- amorphous In-Ga-Zn oxide (In:Ga:Zn = 1:4:1), O atom (of a hydroxyl; neighbours Ga at 1.97 Å (which has 4 O), Ga at 2.04 Å (4 O), Zn at 2.09 Å (4 O); H at 1.002 Å; 1.0 Å from the defect) at interstitial H (charge -1; as a hydroxyl; nearest metals Ga at 2.3 Å, Zn at 2.6 Å, Ga at 2.6 Å, In at 2.8 Å and Zn at 2.9 Å): HSE06 ΔSCF on r2SCAN geometries (remark: a learned potential made the glass; metals trap two of the electrons, and in HSE06 such forms are almost never as stable as charge +1; includes a lasting rearrangement of the glass; without the cell's charged background, about 0.2 eV higher per unit of positive charge) core-level O 1s binding-energy shift (relative to its element's mean in the defect-free film) 1.91 eV
- rutile SnO2(101) covered with amorphous SiO2, Si atom (bonded to 4 O at 1.60 to 1.64 Å; 5.9 Å into the amorphous SiO2 from the interface) in a stack: DFT-HSE06 (remark: one small model of the interface) intrinsic-atomic-orbital (IAO) charge of Si (ground state) 1.85 e
- gaseous MgPh2, name: diphenylmagnesium: PBE0-D3(BJ)//ωB97X-D3(BJ) (remark: not checked against measurements) vertical ionization energy 8.22 eV, adiabatic ionization energy 7.72 eV, adiabatic electron affinity 0.67 eV, anion vertical detachment energy 1.25 eV
- a-InGaZnO4 cooled at a rate of 3 × 10¹² K/s, O atom (neighbours Ga at 1.83 Å (which has 5 O), In at 2.10 Å (6 O), In at 2.15 Å (5 O)), defect-free, melt-quenched sample 7, broadened by 1 eV, energy scale aligned to the experimental peak of ZnO: r2SCAN with half a core hole (remark: such values missed their lab check; a learned potential made the glass) onset of the O K-edge absorption (where the cross-section reaches 0.25 Mb) 531.53 eV, centroid of the O K-edge absorption (over 528 to 548 eV) 538.90 eV, peak energy of the O K-edge absorption (1st of 2 peaks) 533.3 eV, peak energy of the O K-edge absorption (2nd of 2 peaks) 539.1 eV
- adsorbed Mn monomer on Ru(0001) stretched biaxially by 3%: RPBE (remark: not checked against measurements) hopping diffusion barrier in the easiest direction 0.193 eV
- the reaction Ni(CH2CHCH2)2* → Ni(CH2CHCH2)* + CH2CHCH2* on Al/Ni-terminated NiAl(110) precovered with 2.1 CH3CH(CH2)CH3 per nm², 0.94 nm² cell: harmonic transition-state theory on r2SCAN+rVV10//rev-vdW-DF2 (remark: the same calculation in rev-vdW-DF2 missed its lab check on clean surfaces' barriers; may be too fast, as any rise to the separated fragments isn't counted) log10 of the forward rate constant in s⁻¹ (200 °C) 7.9, log10 of the forward rate constant in s⁻¹ (300 °C) 9.0, log10 of the forward rate constant in s⁻¹ (400 °C) 9.7, log10 of the reaction probability per collision from the gas (300 °C, if the layer doesn't block it) 0.0
- amorphous In-Ga-Zn oxide (In:Ga:Zn = 1:3:6), O atom (bonded to 2 In and 2 Zn; 3.47 Å from the defect) at interstitial H (charge -1; as a hydroxyl; nearest metals Zn at 2.5 Å, Ga at 2.5 Å, Zn at 2.5 Å, Ga at 2.7 Å and Zn at 3.0 Å): DFT-r2SCAN (remark: such values missed their lab check; a learned potential made the glass; metals trap two of the electrons, and in HSE06 such forms are almost never as stable as charge +1; includes a lasting rearrangement of the glass) quadrupole coupling C_Q of ¹⁷O -2.82 MHz, field-gradient asymmetry η 0.50
- β-Si3N4(0001) with mixed NH2 (6.0 per nm²) and NH (6.0 per nm²) termination, reaction N-WCl4* + NH3 + NH3 → N-WCl3(NH2)* + NH3·HCl (co-reactant's ligand exchange; following N-H* + WCl5 → N-WCl4* + HCl; the grafted W is bonded to one N of the surface; one surface proton has also moved), 1.50 nm² simulation cell: rev-vdW-DF2//r2SCAN+rVV10 (remark: not checked against measurements) co-adsorption energy of both molecules before reaction (negative if bound) -1.24 eV, reaction energy (from the separated reactants to the adsorbed products, before desorption) -0.60 eV
- H interstitial in amorphous In-Sn-Zn-O (In:Sn:Zn = 4:1:1), 150-atom supercell, sample 5, E_F at the CBM, referenced to ½H2: DD-PBE0 (remark: a learned potential made the glass; not checked against measurements) formation energy at the most stable site (charge +1) -1.40 eV, formation energy at the most stable site (charge -1, counting only the hydride at -1) 0.70 eV
- gaseous TiCl3(dmae), name: trichloro(2-dimethylaminoethoxo)titanium: ωB97X-D3(BJ) shortest Ti-Cl distance (center to ligand) 2.211 Å, longest Ti-Cl distance (center to ligand) 2.234 Å, Ti-O distance 1.782 Å, Ti-N distance 2.366 Å, smallest Cl-Ti-Cl angle 97 degrees, largest Cl-Ti-Cl angle 115 degrees
- diamond cubic Si, substitutional germanium dopant paired with a substitutional selenium dopant (Ge_Si–Se_Si), charge +1, spin 1/2, about C3v symmetry, nucleus: Si with 4 Si at 2.35 to 2.36 Å, 9.96 Å from the atom with the most spin, mean of 3 alike: DD-PBE0 on HSE06 geometries (remark: probably depends on the cell's size) net spin on the atom (in its Voronoi cell) 0.005 electrons
- wurtzite BeO in P63mc, Li on Be's site next to a vacancy of Be, in its lowest form at each charge: DFT-r2SCAN (remark: not checked against measurements) lowest principal value of the elastic dipole (positive if it expands the crystal) (charge 0) 8.0 eV, middle principal value of the elastic dipole (positive if it expands the crystal) (charge 0) 9.7 eV, highest principal value of the elastic dipole (positive if it expands the crystal) (charge 0) 10.6 eV
- Re_4 on single-layer MoS2, lowest-energy flat-lying configuration: r2SCAN+rVV10 shortest Re-Re distance within the cluster 2.26 Å, shortest distance to a surface S atom 2.18 Å, net Bader charge on the cluster 1.38 e, net Hirshfeld spin moment on the cluster 1.5 μB, adhesion energy against the free cluster frozen in this shape (positive if bound) 5.21 eV
- N on O's site near the interface of amorphous Al2O3 on amorphous InGaZnO4, 0.4 Å into the amorphous Al2O3 from interface 2, at a site bonded to 2 Al + 2 In: DFT-HSE06 (remark: one site in one model) net spin moment (charge state +2) 1 μB, length of the N atom's shortest bond, to O (charge state +2) 1.325 Å, intrinsic atomic orbital (IAO) charge of the N atom (charge state +2) -0.36 e, largest Hirshfeld spin of one atom, on N (charge state +2) 0.54 μB
- bare InP(110) surface, surface In atom (bonded to 3 P, and to O of the adsorbate; 0.4 Å below the adsorbate-free surface's top heavy atom) beside reacted H2O2 (split into O (on P) and H2O (on In)), adsorbate coverage of 0.68 per nm²: HSE06 ΔSCF on r2SCAN+rVV10 geometries (remark: its lab check passed, but had no case like this; its calibration, in a metal, may not carry over; other products may be lower) core-level In 3d5/2 binding energy (from the vacuum level of the adsorbate-free surface, calibrated to one measured line) 449.16 eV
- bilayer of MoSiGeN4 (N-Si-N-Mo-N-Ge-N from the bottom) on MoSi2N4 in AbBcBbA CaAbAaC stacking, anion positions in capital letters, lowest plane first, strained to remove the lattice mismatch: rev-vdW-DF2 with spin-orbit coupling (remark: not checked against measurements) computed band gap 1.39 eV